Computed values

DFT-HSE06 run on Mg5CdS6, film, in (010) orientation,, ~11 Å slab cut parallel to the {110} planes of the cubic parent structure finished: E_vac − E_VBM = 5.5 eV
DFT-PBEsol run on BeGeN2, film, in (110) orientation,, thickness t ≈ 7 Å (ordered-cell indices), Cd substitution at the outermost Be sites finished: E_vac − E_VBM = 4.2 eV
SOGGA run on MgV2O2F8, v(F)^× (site 2 of 3) in a sheet, supercell of 26 atoms finished: E_vac − E_VBM = 6.2 eV
DFT-PBEsol run on CsZnInP2 (#12), (010) surface plane, film 4.2 angstroms in thickness finished: E_vac − E_VBM = 4.0 eV
DFT-r2SCAN run on Cs2Pb2STe2 (#12), (010) surface plane, film 7.9 angstroms in thickness finished: E_vac − E_VBM = 4.2 eV
r2SCAN+D3(BJ) run on RbScHgBr6 (#149), (11-20) surface plane, film 14.1 angstroms in thickness finished: E_vac − E_VBM = 7.2 eV
DFT-PBEsol run on In2Al3P2As3 (Imm2), (100) surface, 6.1 Å film finished: E_vac − E_VBM = 5.1 eV
DFT-r2SCAN run on ordered MoS1.4Se0.2Te0.4, I(Te) (site 2 of 2) in a sheet, x_I = 25% (remark: doubtful) finished: E_vac − E_VBM = 4.4 eV
DFT-r2SCAN run on CaHgO2 (#166), (11-20) surface plane, film 3.6 angstroms in thickness finished: E_vac − E_VBM = 5.8 eV
r2SCAN+D3(BJ) run on CuInS2 (#33), (010) surface plane, film 11.6 angstroms in thickness finished: E_vac − E_VBM = 5.2 eV [measured: CuInS2 (I-42d): ionisation energy 5.05 eV]
r2SCAN+SOC run on ordered Sn0.25Ge0.75 (#25), (110) surface plane, H-terminated 3.5 Å slab finished: E_vac − E_VBM = 5.9 eV
DFT-r2SCAN run on ZrTiSnS6, V(Sn)^× in a sheet, supercell of 36 atoms finished: E_vac − E_VBM = 6.7 eV